Computed values

1. cubic Ag2KSb in Fm-3m, No. 225, keeping the KNa2Sb lattice: DFT (PBEsol) D(E) averaged from about 0.2 eV below to about 0.2 eV above E_F 0.217 states/eV per atom, average electron speed at the Fermi level 6.007 10⁵ m/s